{"formula": "La3Sc2S7", "sg": "C2/m", "xc": "r²SCAN", "imaginary part of the interband dielectric function at 3 eV": 1.6, "imaginary part of the interband dielectric function at 5 eV": 8.3}